DFT results

With transition-state theory on PBEsol, we obtain for a single Ru adatom on a 1-ML pseudomorphic Zn overlayer on Cu(100) (remark: not checked against measurements; the adatom is metastable, as it's lower once it enters or rearranges the surface; the adatom is partly embedded, or the surface buckles under it; functionals disagree on its spin; the added element's arrangement is assumed; the prefactor is assumed, and may be tenfold off) a single-path rate of place exchange between adatom and surface atom at 25 °C of 5200 s⁻¹, a single-path rate of place exchange between adatom and surface atom at 100 °C of 430000 s⁻¹, a single-path rate of place exchange between adatom and surface atom at 250 °C of 7.3e+07 s⁻¹ and a single-path rate of place exchange between adatom and surface atom at 400 °C of 1.3e+09 s⁻¹.

With transition-state theory on RPBE with r²SCAN+rVV10's prefactor, we obtain for a single Cu adatom on the Mo(110) surface whose outermost layer is one-quarter Ge (remark: not checked against measurements; the added element's arrangement is assumed; the prefactor is assumed, and may be tenfold off) a single-path rate of place exchange between adatom and surface atom at 25 °C of 0.068 s⁻¹, a single-path rate of place exchange between adatom and surface atom at 100 °C of 33 s⁻¹, a single-path rate of place exchange between adatom and surface atom at 250 °C of 38000 s⁻¹ and a single-path rate of place exchange between adatom and surface atom at 400 °C of 1.9e+06 s⁻¹.

With transition-state theory on PBEsol with r²SCAN+rVV10's prefactor, we obtain for a single Cu adatom on a coherently strained Ag bilayer on a substrate of W(110) (remark: not checked against measurements; the added element's arrangement is assumed; the prefactor is assumed, and may be tenfold off) a single-path rate of place exchange between adatom and surface atom at 25 °C of 0.011 s⁻¹, a single-path rate of place exchange between adatom and surface atom at 100 °C of 8.6 s⁻¹, a single-path rate of place exchange between adatom and surface atom at 250 °C of 17000 s⁻¹ and a single-path rate of place exchange between adatom and surface atom at 400 °C of 1.2e+06 s⁻¹.

Calculations on a single Rh adatom on one layer of pseudomorphic Cu on Rh(111) with transition-state theory on r²SCAN+rVV10 with PBEsol's prefactor (remark: not checked against measurements; the slab's magnetism may be an artefact; the added element's arrangement is assumed; the prefactor is assumed, and may be tenfold off) yield a single-path rate of place exchange between adatom and surface atom at 25 °C of 3.1e+09 s⁻¹, a single-path rate of place exchange between adatom and surface atom at 100 °C of 1.2e+10 s⁻¹, a single-path rate of place exchange between adatom and surface atom at 250 °C of 6e+10 s⁻¹ and a single-path rate of place exchange between adatom and surface atom at 400 °C of 1.4e+11 s⁻¹.

Calculations on an Al self-adatom on Al(111) with 25 at.% Ge in the outermost layer with transition-state theory on r²SCAN+rVV10 (remark: not checked against measurements; the added element's arrangement is assumed; the prefactor is assumed, and may be tenfold off) yield a single-path rate of place exchange between adatom and surface atom at 25 °C of 2e+09 s⁻¹, a single-path rate of place exchange between adatom and surface atom at 100 °C of 9e+09 s⁻¹, a single-path rate of place exchange between adatom and surface atom at 250 °C of 5.1e+10 s⁻¹ and a single-path rate of place exchange between adatom and surface atom at 400 °C of 1.3e+11 s⁻¹.

Calculations on a single Ru adatom on fcc Co(100) with transition-state theory on r²SCAN+rVV10 with RPBE's prefactor (remark: this method missed its lab check on barriers; the prefactor is assumed, and may be tenfold off) yield a single-path rate of place exchange between adatom and surface atom at 25 °C of 4.1e-17 s⁻¹, a single-path rate of place exchange between adatom and surface atom at 100 °C of 2.5e-11 s⁻¹, a single-path rate of place exchange between adatom and surface atom at 250 °C of 0.00010 s⁻¹ and a single-path rate of place exchange between adatom and surface atom at 400 °C of 0.46 s⁻¹.

Calculations on an individual Mo atom on the (10-10) surface of Ru with transition-state theory on RPBE with PBEsol's prefactor (remark: the same calculation in r2SCAN+rVV10 missed its lab check on barriers; the program warned about an electronic state; the slab's magnetism may be an artefact; the prefactor is assumed, and may be tenfold off) yield a single-path rate of place exchange between adatom and surface atom at 25 °C of 2.1e-13 s⁻¹, a single-path rate of place exchange between adatom and surface atom at 100 °C of 2.4e-08 s⁻¹, a single-path rate of place exchange between adatom and surface atom at 250 °C of 0.015 s⁻¹ and a single-path rate of place exchange between adatom and surface atom at 400 °C of 24 s⁻¹.

Calculations on a lone Cu adatom on a single pseudomorphic Cu layer supported on Ta(110) with transition-state theory on r²SCAN+rVV10 (remark: not checked against measurements; the search for paths was incomplete; the adatom is metastable, as it's lower once it enters or rearranges the surface; a saddle lies slightly off the traced path; the adatom is partly embedded, or the surface buckles under it; the added element's arrangement is assumed; the prefactor is assumed, and may be tenfold off; only a scale, as the barrier is under 3 kT) yield a single-path rate of place exchange between adatom and surface atom at 25 °C of 1.2e+12 s⁻¹, a single-path rate of place exchange between adatom and surface atom at 100 °C of 2e+12 s⁻¹, a single-path rate of place exchange between adatom and surface atom at 250 °C of 4.2e+12 s⁻¹ and a single-path rate of place exchange between adatom and surface atom at 400 °C of 6.7e+12 s⁻¹.

Calculations on Ir(100) with a single Ir adatom with transition-state theory on RPBE with r²SCAN+rVV10's prefactor (remark: the same calculation in r2SCAN+rVV10 missed its lab check on barriers; the prefactor is assumed, and may be tenfold off) yield a single-path rate of place exchange between adatom and surface atom at 25 °C of 2300 s⁻¹, a single-path rate of place exchange between adatom and surface atom at 100 °C of 140000 s⁻¹, a single-path rate of place exchange between adatom and surface atom at 250 °C of 1.6e+07 s⁻¹ and a single-path rate of place exchange between adatom and surface atom at 400 °C of 2.2e+08 s⁻¹.

Calculations on an individual W atom on the (111) surface of Pt with transition-state theory on PBEsol with r²SCAN+rVV10's prefactor (remark: the same calculation in r2SCAN+rVV10 missed its lab check on barriers; the prefactor is assumed, and may be tenfold off) yield a single-path rate of place exchange between adatom and surface atom at 25 °C of 2.5e-09 s⁻¹, a single-path rate of place exchange between adatom and surface atom at 100 °C of 4.7e-05 s⁻¹, a single-path rate of place exchange between adatom and surface atom at 250 °C of 3.4 s⁻¹ and a single-path rate of place exchange between adatom and surface atom at 400 °C of 1700 s⁻¹.